Computed values

CdMnP (P4/nmm)
functional: r2SCAN
lowest Γ-point phonon frequency excluding acoustic modes (imaginary reported as negative): 68.68 1/cm